the reaction SiHCl3* → SiHCl2* + Cl* on Si-terminated tetragonal MoSi2(112) precovered with 4.0 N(CH3)2 per nm², 1.24 nm² cell; rev-vdW-DF2 (remark: the barrier may be too low, as DFT didn't follow the whole path); Cl-Si distance in the transition state (breaking bond): 2.77 Å; magnitude of the transition state's imaginary frequency (rigid slab): 153 cm-1; net Bader charge on the adsorbate in the transition state: -0.69 e; zero-point correction to the forward barrier: -0.07 eV